Calculated properties

a Pca2_1 Hf0.5Zr0.5O2 (111) slab in vacuum (5 cation layers) (polar axis c, Hf and Zr in alternate planes, at +1.5% biaxial strain, with 1 × (OH⁻ added on the positive face and H⁺ added on the negative face) per 47 Å² cell) was studied in LDA on r2SCAN+rVV10 geometries (remark: not checked against measurements; sensitive to the arrangement of H), where its vacuum level difference between the polar faces (positive minus negative) equals 0.62 eV.
a Pca2_1 ZrO2 (011) slab in vacuum (6 cation layers) (P ∥ c, OH⁻(ads) on the P+ face and H⁺(ads) on the P− face, 1 of each per 38 Å² cell) was studied in r2SCAN+rVV10 (remark: not checked against measurements; sensitive to the arrangement of H), where its vacuum level difference between the polar faces (positive minus negative) equals 1.02 eV.
Within PBEsol on r2SCAN+rVV10 geometries, a Pca2_1 HfO2 (011) slab in vacuum (8 cation layers) (slab at -1.5% equibiaxial strain, polar axis along [001], coverage of 1 OH⁻ (positive face) and 1 H⁺ (negative face) per 36 Å²) (remark: not checked against measurements; sensitive to the arrangement of H) is found to have a vacuum level difference between the polar faces (positive minus negative) of 0.83 eV.